Computed values

Na2PuTe3 (sodium plutonium telluride) in C2/m, #12
functional: r²SCAN+rVV10
mean electron effective mass: 10.00 electron masses